First-principles data

| formula | symmetry | functional | V/N [Å3/atom] |
|---|---|---|---|
| CoPt2Ni3 | P3m1 | PET-OMat-S (machine-learned potential) | 12.7 |
| ScMo2Al2In2 | No. 44 | r2SCAN meta-GGA | 18.3 |